Calculated properties

r²SCAN+rVV10 gives melt-quenched amorphous IZO (In:Zn = 78:22) (remark: a learned potential made the glass) a volumetric mass density of 6.697 g/cm^3, a Young's modulus of elasticity of 110 GPa, an average coordination number of the cations of 5.32, an average nearest-neighbor bond length of 2.132 Å and a formation energy of -1.74 eV atom⁻¹.
r²SCAN gives melt-quenched amorphous Ga10.4Sn10.4Al9.6Zn9.6O60.2 (remark: a learned potential made the glass) a dielectric constant κ (static) of 11.7.
r²SCAN gives amorphous Si45C23H21N11 at 2.408 g/cm³ (remark: a learned potential made the glass) a dielectric constant κ (static) of 9.51.
a learned potential gives melt-quenched amorphous silicon-antimony-selenium (13 at.% Si, 17 at.% Sb and 70 at.% Se) a volumetric mass density of 4.237 g/cm^3 and a number density n of 32.04 atoms/nm³.
r²SCAN+rVV10 gives melt-quenched amorphous B16.9K13Si9.5Al3.9O56.7 (remark: a learned potential made the glass) a volumetric mass density of 2.110 g/cm^3, a Young's modulus of elasticity of 21.7 GPa, an average nearest-neighbor bond length of 2.126 Å and a formation energy of -2.67 eV atom⁻¹.
r²SCAN with HSE06's shift gives melt-quenched amorphous Si23.6Al7.5La2.5Zn2.1O64.3 (remark: a learned potential made the glass) an index of refraction (n) for 633 nm light of 1.562.
r²SCAN with HSE06's shift predicts that melt-quenched amorphous germanium-antimony-tellurium (34 at.% Ge, 30 at.% Sb and 36 at.% Te) (remark: a learned potential made the glass; this method failed a lab check: Tauc gap, between like materials) has a theoretical Eg (Tauc) of 0.242 eV.
r²SCAN with HSE06's shift gives melt-quenched amorphous germanium-silicon-antimony-selenium (12 at.% Ge, 19 at.% Si, 22 at.% Sb and 47 at.% Se) (remark: a learned potential made the glass) an index of refraction (n) for 1550 nm light of 3.098.
r²SCAN+rVV10 predicts that melt-quenched amorphous ITZO (Sn:Zn:In = 58:35:7) (remark: a learned potential made the glass) has a volumetric mass density of 6.381 g/cm^3, a Young's modulus of elasticity of 113 GPa, an average coordination number of the cations of 5.38, an average nearest-neighbor bond length of 2.058 Å and a formation energy of -1.71 eV atom⁻¹.
r²SCAN predicts that melt-quenched amorphous Si20.8Al11B4.5La4.5O35N24.3 (remark: a learned potential made the glass) has a dielectric constant κ (static) of 9.03.
r²SCAN+rVV10 predicts that amorphous Ge21Te74Se5 (remark: a learned potential made the glass) has a volumetric mass density of 5.390 g/cm^3, a Young's modulus of elasticity of 19.0 GPa, a mean coordination number of 2.56, an average nearest-neighbor bond length of 2.698 Å and a formation energy of 0.0603 eV atom⁻¹.
r²SCAN predicts that melt-quenched amorphous Hf29.3Ba6O64.7 (remark: a learned potential made the glass) has a dielectric constant κ (static) of 17.5.
r²SCAN with HSE06's shift gives melt-quenched amorphous La10.5Hf9.5Si7.1Nb6.8O66 (remark: a learned potential made the glass) a theoretical Eg (Tauc) of 4.75 eV and an index of refraction (n) for 633 nm light of 1.978.
r²SCAN+rVV10 gives melt-quenched amorphous Si23.3Al5.5Zr5.5O65.8 (remark: a learned potential made the glass) a volumetric mass density of 2.714 g/cm^3, a Young's modulus of elasticity of 72.2 GPa, an average coordination number of the cations of 4.26, an average nearest-neighbor bond length of 1.733 Å and a formation energy of -3.08 eV atom⁻¹.
r²SCAN predicts that melt-quenched amorphous Hf20.9La9.4Si4.5O65.1 (remark: a learned potential made the glass) has a dielectric constant κ (static) of 18.1.
r²SCAN+rVV10 predicts that melt-quenched amorphous Al24.6Zr10.6Sc2.7O62.1 (remark: a learned potential made the glass) has a volumetric mass density of 4.000 g/cm^3, a Young's modulus of elasticity of 142 GPa, an average coordination number of the cations of 5.21, an average nearest-neighbor bond length of 1.945 Å and a formation energy of -3.39 eV atom⁻¹.
r²SCAN with HSE06's shift gives melt-quenched amorphous germanium-tellurium-selenium (33 at.% Ge, 61 at.% Te and 6 at.% Se) (remark: a learned potential made the glass) an index of refraction (n) for 1550 nm light of 4.332.
r²SCAN+rVV10 gives melt-quenched amorphous Si0.333C0.667:H (40 at.% H, ρ = 2.053 g/cm³) (remark: a learned potential made the glass) a Young's modulus of elasticity of 124 GPa, an average nearest-neighbor bond length of 1.818 Å, a formation energy of 0.0417 eV atom⁻¹ and a pressure of 2.4 GPa.
r²SCAN with HSE06's shift predicts that melt-quenched amorphous Ta17.4Hf13.1O69.6 (remark: a learned potential made the glass) has a theoretical Eg (Tauc) of 4.78 eV and an index of refraction (n) for 633 nm light of 2.075.
r²SCAN gives melt-quenched amorphous Zr23.8Mg21.1O27.5N27.5 (remark: a learned potential made the glass) a dielectric constant κ (static) of 19.0.
r²SCAN+rVV10 gives melt-quenched amorphous gallium-germanium-tellurium-selenium (17 at.% Ga, 14 at.% Ge, 12 at.% Te and 57 at.% Se) (remark: a learned potential made the glass) a volumetric mass density of 4.610 g/cm^3, a Young's modulus of elasticity of 21.1 GPa, a mean coordination number of 2.79, an average nearest-neighbor bond length of 2.446 Å and a formation energy of -0.300 eV atom⁻¹.
r²SCAN+rVV10 gives amorphous Si55B24Ti21 oxide (remark: a learned potential made the glass) a volumetric mass density of 2.365 g/cm^3, a Young's modulus of elasticity of 51.1 GPa, an average coordination number of the cations of 3.84, an average nearest-neighbor bond length of 1.621 Å and a formation energy of -2.92 eV atom⁻¹.
r²SCAN with HSE06's shift gives melt-quenched amorphous arsenic-antimony-selenium-sulfur (40 at.% As, 18 at.% Sb, 29 at.% Se and 13 at.% S) (remark: a learned potential made the glass; this method failed a lab check: Tauc gap, between like materials) a theoretical Eg (Tauc) of 1.14 eV.
r²SCAN+rVV10 gives amorphous Sb20In10Se70 (remark: a learned potential made the glass) a volumetric mass density of 5.058 g/cm^3, a Young's modulus of elasticity of 20.6 GPa, an average nearest-neighbor bond length of 2.625 Å and a formation energy of -0.205 eV atom⁻¹.
r²SCAN predicts that melt-quenched amorphous Si15.2Al11.8Hf11O45.9N16.1 (remark: a learned potential made the glass) has a dielectric constant κ (static) of 9.54.
r²SCAN with HSE06's shift predicts that melt-quenched amorphous Al22.6Ta7.4La7O63 (remark: a learned potential made the glass) has a theoretical Eg (Tauc) of 5.39 eV and an index of refraction (n) for 633 nm light of 1.855.
r²SCAN+rVV10 predicts that melt-quenched amorphous Si20.1Sr13.5Y5O61.3 (remark: a learned potential made the glass) has a volumetric mass density of 3.623 g/cm^3, a Young's modulus of elasticity of 69.3 GPa, an average coordination number of the cations of 5.29, an average nearest-neighbor bond length of 2.165 Å and a formation energy of -3.26 eV atom⁻¹.
r²SCAN+rVV10 gives melt-quenched amorphous Si27.9Li8.4Zn1.9O61.8 (remark: a learned potential made the glass) a volumetric mass density of 2.380 g/cm^3, a Young's modulus of elasticity of 58.4 GPa, an average coordination number of the cations of 3.88, an average nearest-neighbor bond length of 1.715 Å and a formation energy of -2.83 eV atom⁻¹.
r²SCAN with HSE06's shift predicts that amorphous Si24Te76 (remark: a learned potential made the glass) has an index of refraction (n) for 1550 nm light of 3.350.
r²SCAN+rVV10 gives melt-quenched amorphous Hf18.7Zr12.1Ba3.8O65.4 (remark: a learned potential made the glass) a volumetric mass density of 7.449 g/cm^3, a Young's modulus of elasticity of 125 GPa, an average coordination number of the cations of 6.59, an average nearest-neighbor bond length of 2.222 Å and a formation energy of -3.67 eV atom⁻¹.
r²SCAN with HSE06's shift gives melt-quenched amorphous Si19.1Mg10.3Y8.8O61.8 (remark: a learned potential made the glass) a theoretical Eg (Tauc) of 6.22 eV and an index of refraction (n) for 633 nm light of 1.681.
HSE06 predicts that melt-quenched amorphous germanium-arsenic-tellurium (28 at.% Ge, 18 at.% As and 54 at.% Te) (remark: a learned potential made the glass) has a theoretical bandgap without tail states of 1.32 eV.